Relaxed structures from a DFT study of Ga on P's site in GaP (F-43m)

They can include metastable forms and reference structures, such as a clean host or a free molecule. Learned potentials proposed many of the starting structures, and made any amorphous part.

A periodic cell (Ga129P127, charge -1, net moment 1 μB), relaxed in r2SCAN:
256
Lattice="-10.9039 10.9039 10.9039 10.9039 -10.9039 10.9039 10.9039 10.9039 -10.9039" pbc="T T T"
Ga 10.84 8.195 -8.194
Ga 8.181 10.891 -8.158
P 6.81 6.809 -6.809
P 12.236 6.817 -6.817
P 9.501 9.525 -6.773
P 6.811 12.268 -6.812
Ga 10.911 5.45 -5.45
Ga 8.152 8.182 -5.425
Ga 5.45 10.904 -5.448
P 6.814 4.089 -4.088
P 12.267 4.082 -4.082
P 4.086 6.816 -4.087
P 9.537 6.812 -4.087
P 6.792 9.542 -4.066
Ga 5.454 2.725 -2.725
Ga 10.906 2.723 -2.723
Ga 16.359 2.724 -2.724
Ga 2.727 5.452 -2.724
Ga 8.179 5.452 -2.725
Ga 13.632 5.455 -2.733
Ga 5.438 8.18 -2.712
Ga 10.904 8.179 -2.735
Ga 2.722 10.906 -2.724
Ga 8.176 10.906 -2.725
Ga 5.451 13.629 -2.724
P 1.381 1.369 -1.369
P 6.815 1.363 -1.362
P 12.267 1.359 -1.359
P 17.724 1.36 -1.36
P 4.091 4.093 -1.364
P 9.543 4.088 -1.362
P 14.993 4.09 -1.365
P 1.361 6.813 -1.361
P 6.814 6.817 -1.362
P 12.268 6.816 -1.367
P 4.079 9.543 -1.353
P 9.542 9.541 -1.366
P 1.362 12.27 -1.361
P 6.815 12.267 -1.36
P 4.092 14.991 -1.366
Ga 5.437 0.001 -0.001
Ga 10.9 -0.002 0.002
Ga 16.361 -0.004 0.004
Ga 2.745 2.723 0.013
Ga 8.178 2.727 -0.002
Ga 13.631 2.726 0
Ga 0.003 5.447 0.004
Ga 5.455 5.454 0
Ga 10.906 5.454 -0.003
Ga 2.722 8.177 0.005
Ga 8.179 8.181 -0.002
Ga 0.001 10.907 0.002
Ga 5.449 10.907 0.003
Ga 2.724 13.639 0.001
Ga 1.404 -1.405 1.405
P 6.807 -1.362 1.362
P 12.264 -1.364 1.364
P 17.721 -1.366 1.366
P -1.369 1.369 1.382
P 4.13 1.403 1.379
P 9.537 1.362 1.363
P 14.994 1.362 1.362
P 1.365 4.086 1.366
P 6.837 4.111 1.362
P 12.267 4.089 1.362
P -1.362 6.813 1.362
P 4.088 6.814 1.364
P 9.55 6.824 1.361
P 1.364 9.543 1.364
P 6.815 9.542 1.364
P -1.362 12.27 1.363
P 4.088 12.271 1.365
P 1.361 15 1.362
Ga 5.42 -2.717 2.717
Ga 10.899 -2.726 2.726
Ga 16.36 -2.729 2.73
Ga 8.168 -0.001 2.725
Ga 13.631 -0.004 2.723
Ga 2.708 0.063 2.709
Ga 0.013 2.723 2.746
Ga 10.901 2.724 2.723
Ga 16.355 2.724 2.728
Ga 5.478 2.752 2.722
Ga 2.729 5.448 2.73
Ga -2.725 5.452 2.728
Ga 8.191 5.465 2.724
Ga 13.628 5.452 2.726
Ga 0.004 8.177 2.723
Ga 5.451 8.178 2.725
Ga 10.908 8.181 2.727
Ga -2.725 10.906 2.723
Ga 2.726 10.908 2.727
Ga 8.178 10.905 2.728
Ga 0.001 13.639 2.725
Ga 5.449 13.637 2.729
Ga 2.716 16.387 2.717
P 6.803 -4.081 4.082
P 12.266 -4.088 4.088
P 9.536 -1.364 4.089
P 14.993 -1.364 4.089
P 4.086 -1.333 4.087
P 1.378 1.403 4.131
P 6.816 1.367 4.093
P 12.264 1.353 4.08
P -1.365 4.093 4.092
P 4.095 4.093 4.095
P 9.541 4.089 4.087
P 14.991 4.087 4.086
P -4.087 6.816 4.086
P 1.363 6.814 4.089
P 6.816 6.818 4.088
P 12.267 6.815 4.09
P -1.354 9.543 4.08
P 4.087 9.541 4.088
P 9.542 9.542 4.091
P 1.364 12.271 4.089
P 6.814 12.269 4.09
P -1.367 14.991 4.093
P 4.081 15.004 4.082
Ga 5.447 -5.447 5.448
Ga 2.716 -2.717 5.421
Ga 8.17 -2.729 5.45
Ga -0.002 0.001 5.438
Ga 13.627 2.713 5.439
Ga -2.713 8.18 5.439
Ga 2.728 13.637 5.45
Ga 10.903 -5.45 5.45
Ga 16.352 -5.453 5.453
Ga 13.629 -2.725 5.452
Ga 5.453 -0.007 5.453
Ga 10.9 -0.003 5.45
Ga -2.726 2.725 5.454
Ga 8.178 2.724 5.452
Ga 2.721 2.752 5.479
Ga 10.903 5.448 5.451
Ga -0.001 5.454 5.456
Ga 5.452 5.455 5.453
Ga 2.725 8.178 5.452
Ga 8.179 8.176 5.452
Ga -5.449 10.904 5.451
Ga 0.002 10.907 5.45
Ga 5.45 10.905 5.45
Ga -2.725 13.629 5.452
P 6.813 -6.814 6.814
P 12.269 -6.81 6.81
P 4.081 -4.081 6.803
P 9.538 -4.09 6.814
P 1.361 -1.362 6.808
P 6.821 -1.363 6.822
P 12.265 -1.363 6.815
P -1.363 1.363 6.816
P 4.092 1.367 6.817
P 9.541 1.36 6.816
P 14.99 1.362 6.815
P -4.089 4.089 6.815
P 1.361 4.111 6.838
P 6.815 4.089 6.816
P 12.265 4.066 6.793
P -6.809 6.809 6.811
P -1.363 6.817 6.815
P 4.087 6.818 6.817
P 9.539 6.812 6.811
P -4.067 9.542 6.793
P 1.363 9.542 6.815
P 6.81 9.538 6.811
P -6.813 12.268 6.811
P -1.361 12.267 6.816
P 4.089 12.269 6.814
Ga 10.913 -8.176 8.176
Ga 8.179 -5.456 8.18
Ga 5.449 -2.729 8.171
Ga 10.903 -2.728 8.178
Ga 2.724 -0.001 8.169
Ga 8.18 -0.003 8.181
Ga -0.003 2.727 8.179
Ga 5.451 2.724 8.179
Ga 10.901 2.726 8.177
Ga 8.178 5.45 8.179
Ga 13.625 5.425 8.152
Ga -2.726 5.452 8.18
Ga 2.723 5.465 8.192
Ga -5.426 8.182 8.152
Ga -0.003 8.181 8.18
Ga 5.451 8.176 8.18
Ga 10.917 8.159 8.181
Ga -8.159 10.891 8.181
Ga -2.726 10.906 8.177
Ga 2.727 10.905 8.179
Ga 8.175 10.894 8.176
P 9.543 -6.82 9.544
P 6.814 -4.09 9.539
P 4.088 -1.364 9.537
P 9.544 -1.364 9.545
P 1.362 1.362 9.538
P 6.815 1.36 9.541
P -1.363 4.088 9.544
P 4.086 4.089 9.542
P 9.541 4.088 9.542
P -4.088 6.812 9.537
P 6.811 6.812 9.54
P 12.282 6.773 9.501
P -6.774 9.525 9.501
P -1.367 9.541 9.543
P 4.09 9.542 9.542
P 9.535 9.522 9.536
P 1.36 6.824 9.551
Ga -8.196 8.195 10.841
Ga 10.862 -10.862 10.863
Ga 8.175 -8.176 10.914
Ga 5.45 -5.45 10.903
Ga 2.726 -2.726 10.9
Ga 8.178 -2.728 10.903
Ga 0.001 -0.002 10.901
Ga 5.449 -0.003 10.901
Ga -2.723 2.723 10.907
Ga 2.722 2.724 10.902
Ga 8.176 2.726 10.902
Ga 5.45 5.448 10.904
Ga -5.451 5.451 10.911
Ga -0.004 5.454 10.907
Ga 10.902 5.466 10.903
Ga -2.736 8.179 10.905
Ga 2.727 8.181 10.909
Ga 8.181 8.159 10.917
P -6.818 6.818 12.237
P 6.81 -6.81 12.27
P 4.087 -4.088 12.267
P 1.364 -1.364 12.265
P 6.815 -1.363 12.266
P -1.36 1.359 12.268
P 4.079 1.354 12.265
P -4.083 4.082 12.267
P 1.361 4.089 12.267
P 6.792 4.066 12.266
P -1.368 6.816 12.269
P 4.089 6.815 12.268
P 9.501 6.773 12.283
Ga 5.451 -2.725 13.63
Ga 2.722 -0.004 13.631
Ga -0.001 2.726 13.632
Ga 5.438 2.713 13.628
Ga 8.152 5.425 13.626
Ga -2.734 5.455 13.633
Ga 2.726 5.452 13.629
P 4.088 -1.364 14.994
P 1.361 1.362 14.994
P 6.814 1.362 14.991
P -1.365 4.09 14.994
P 4.086 4.087 14.992
Ga 5.452 -5.453 16.353
Ga 2.729 -2.729 16.36
Ga 0.003 -0.004 16.361
Ga -2.725 2.724 16.36
Ga 2.727 2.724 16.356
P 1.365 -1.366 17.722
P -1.36 1.36 17.724

A periodic cell (Ga129P127, charge -2), relaxed in r2SCAN:
256
Lattice="-10.9039 10.9039 10.9039 10.9039 -10.9039 10.9039 10.9039 10.9039 -10.9039" pbc="T T T"
Ga 10.917 8.192 -8.192
Ga 8.204 10.904 -8.178
P 6.816 6.812 -6.811
P 12.246 6.792 -6.792
P 9.518 9.52 -6.792
P 6.817 12.264 -6.817
Ga 5.454 5.454 -5.454
Ga 5.455 10.907 -5.451
Ga 10.918 5.439 -5.439
Ga 8.164 8.193 -5.439
P 6.814 4.088 -4.088
P 12.267 4.07 -4.07
P 4.088 6.816 -4.087
P 9.537 6.812 -4.09
P 6.796 9.542 -4.07
Ga 5.45 2.724 -2.724
Ga 10.907 2.716 -2.716
Ga 16.357 2.723 -2.723
Ga 2.729 5.448 -2.726
Ga 8.18 5.454 -2.728
Ga 13.632 5.451 -2.729
Ga 5.441 8.181 -2.716
Ga 10.905 8.18 -2.739
Ga 2.723 10.907 -2.724
Ga 8.177 10.907 -2.729
Ga 5.449 13.632 -2.723
P 6.812 1.36 -1.36
P 12.268 1.354 -1.354
P 17.72 1.366 -1.366
P 4.086 4.086 -1.36
P 9.541 4.088 -1.362
P 14.991 4.09 -1.361
P 1.362 6.81 -1.361
P 6.813 6.816 -1.362
P 12.266 6.816 -1.367
P 4.08 9.542 -1.354
P 9.542 9.541 -1.367
P 1.363 12.271 -1.361
P 6.816 12.266 -1.361
P 4.092 14.994 -1.366
Ga 0.014 -0.014 0.014
Ga 5.424 0 0
Ga 10.899 -0.003 0.004
Ga 16.369 -0.002 0.002
Ga 2.725 2.699 0
Ga 8.174 2.726 -0.003
Ga 13.633 2.724 0.003
Ga 0.001 5.438 0.002
Ga 5.452 5.448 -0.003
Ga 10.906 5.453 -0.003
Ga 2.722 8.174 0.004
Ga 8.179 8.18 -0.003
Ga 0.003 10.908 0.004
Ga 5.45 10.907 0.003
Ga 2.724 13.643 0.002
Ga -0.001 16.383 0
Ga 1.363 -1.363 1.363
P 6.803 -1.363 1.363
P 12.266 -1.363 1.363
P 17.729 -1.363 1.363
P 4.111 1.386 1.384
P 9.536 1.361 1.363
P 14.997 1.361 1.363
P 1.362 4.078 1.363
P 6.833 4.108 1.362
P 12.266 4.089 1.363
P -1.362 6.81 1.363
P 4.087 6.81 1.363
P 9.549 6.823 1.362
P 1.362 9.541 1.363
P 6.814 9.541 1.363
P -1.362 12.271 1.363
P 4.087 12.271 1.363
P 1.362 15.004 1.363
Ga 5.424 -2.726 2.726
Ga 10.899 -2.723 2.723
Ga 16.369 -2.724 2.724
Ga 2.711 -0.014 2.712
Ga 8.163 -0.002 2.724
Ga 13.633 -0.004 2.723
Ga 0 2.699 2.726
Ga 5.464 2.739 2.711
Ga 10.9 2.724 2.724
Ga 16.359 2.726 2.729
Ga -2.727 5.448 2.729
Ga 2.723 5.438 2.724
Ga 8.187 5.462 2.723
Ga 13.627 5.453 2.73
Ga 0.003 8.174 2.723
Ga 5.45 8.174 2.724
Ga 10.907 8.181 2.73
Ga -2.725 10.907 2.724
Ga 2.722 10.908 2.723
Ga 8.179 10.901 2.73
Ga 0.001 13.644 2.724
Ga 5.452 13.633 2.729
Ga 2.725 16.383 2.726
P 6.812 -4.087 4.087
P 12.268 -4.081 4.081
P 9.536 -1.363 4.088
P 14.997 -1.363 4.088
P 4.111 -1.343 4.112
P 1.383 1.386 4.112
P 6.813 1.366 4.092
P 12.265 1.354 4.081
P -1.361 4.086 4.087
P 4.092 4.087 4.092
P 9.541 4.09 4.088
P 14.991 4.087 4.089
P -4.088 6.816 4.089
P 1.363 6.81 4.088
P 6.816 6.815 4.088
P 12.266 6.816 4.094
P -1.355 9.542 4.081
P 4.08 9.539 4.081
P 9.542 9.541 4.094
P 1.362 12.271 4.088
P 6.813 12.265 4.089
P -1.367 14.994 4.092
P 4.086 14.995 4.087
Ga 10.907 -5.442 5.442
Ga 2.725 -2.726 5.425
Ga 0 0 5.425
Ga 8.175 2.723 5.45
Ga 13.626 2.716 5.442
Ga 5.449 5.45 5.45
Ga -2.717 8.181 5.442
Ga 5.441 10.9 5.442
Ga -2.724 13.632 5.45
Ga 5.45 -5.451 5.451
Ga 8.174 -2.729 5.453
Ga 13.633 -2.724 5.45
Ga 5.464 -0.015 5.465
Ga 10.9 -0.002 5.45
Ga -2.725 2.724 5.451
Ga 2.711 2.739 5.465
Ga -0.004 5.448 5.453
Ga -5.455 5.454 5.454
Ga 10.9 5.451 5.456
Ga 2.723 8.174 5.45
Ga 8.177 8.175 5.456
Ga -5.452 10.907 5.456
Ga 0.002 10.907 5.45
Ga 2.729 13.633 5.453
P 6.814 -6.815 6.815
P 12.267 -6.796 6.796
P 4.086 -4.087 6.813
P 9.541 -4.088 6.814
P 1.362 -1.363 6.804
P 6.833 -1.364 6.834
P 12.266 -1.363 6.815
P -1.361 1.36 6.813
P 4.092 1.366 6.814
P 9.541 1.362 6.816
P 14.991 1.362 6.814
P -4.089 4.088 6.815
P 1.361 4.108 6.834
P 6.815 4.089 6.816
P 12.265 4.07 6.796
P -6.812 6.812 6.817
P -1.363 6.816 6.814
P 4.087 6.815 6.816
P 9.543 6.817 6.818
P -4.071 9.542 6.796
P 1.362 9.541 6.815
P 6.796 9.54 6.796
P -6.818 12.264 6.818
P -1.362 12.266 6.816
P 4.088 12.266 6.814
Ga 10.918 -8.165 8.165
Ga 8.18 -5.454 8.181
Ga 5.452 -2.729 8.175
Ga 10.906 -2.73 8.18
Ga 2.724 -0.002 8.164
Ga 8.187 -0.003 8.188
Ga -0.004 2.726 8.175
Ga 5.449 2.723 8.176
Ga 10.9 2.729 8.178
Ga 13.614 5.439 8.165
Ga -2.729 5.454 8.181
Ga 2.722 5.462 8.188
Ga 8.179 5.453 8.18
Ga -5.44 8.193 8.165
Ga -0.004 8.18 8.18
Ga 5.455 8.175 8.178
Ga 10.903 8.178 8.205
Ga -8.179 10.904 8.205
Ga -2.73 10.907 8.178
Ga 2.729 10.901 8.18
Ga 8.164 10.889 8.165
P 12.246 -9.518 9.518
P 9.537 -6.816 9.538
P 6.813 -4.088 9.542
P 4.087 -1.363 9.537
P 9.549 -1.365 9.55
P 1.363 1.361 9.537
P 6.816 1.362 9.542
P -1.363 4.088 9.542
P 4.087 4.09 9.542
P 9.543 4.091 9.544
P -4.091 6.812 9.538
P 1.361 6.823 9.55
P 6.817 6.817 9.544
P 12.287 6.792 9.518
P -6.793 9.52 9.518
P -1.368 9.541 9.543
P 4.093 9.541 9.543
P 9.518 9.561 9.518
Ga 8.164 -8.165 10.919
Ga 5.442 -5.442 10.907
Ga 2.722 -2.723 10.9
Ga 8.179 -2.73 10.906
Ga 0.003 -0.003 10.9
Ga 5.45 -0.002 10.901
Ga -2.717 2.716 10.907
Ga 2.723 2.724 10.901
Ga 8.177 2.729 10.901
Ga -5.44 5.439 10.919
Ga -0.004 5.453 10.906
Ga 5.455 5.451 10.901
Ga -8.192 8.192 10.918
Ga -2.74 8.18 10.906
Ga 2.729 8.181 10.907
Ga 8.204 8.178 10.904
P 9.518 -9.518 12.247
P -6.793 6.792 12.246
P 6.796 -6.796 12.268
P 4.08 -4.081 12.269
P 1.362 -1.363 12.267
P 6.814 -1.363 12.267
P -1.355 1.354 12.269
P 4.08 1.354 12.265
P -4.071 4.07 12.268
P 1.362 4.089 12.267
P 6.796 4.07 12.266
P -1.368 6.816 12.267
P 4.093 6.816 12.267
P 9.518 6.792 12.288
Ga 5.45 -2.724 13.634
Ga 2.722 -0.003 13.634
Ga 0.002 2.724 13.634
Ga 5.441 2.716 13.627
Ga 8.164 5.439 13.615
Ga -2.73 5.451 13.633
Ga 2.729 5.453 13.628
P 4.087 -1.363 14.998
P 1.362 1.361 14.998
P 6.813 1.362 14.992
P -1.362 4.09 14.992
P 4.088 4.088 14.992
Ga 2.723 -2.724 16.37
Ga 0.001 -0.002 16.37
Ga -2.724 2.723 16.358
Ga 2.729 2.726 16.36
P 1.362 -1.363 17.73
P -1.367 1.366 17.72
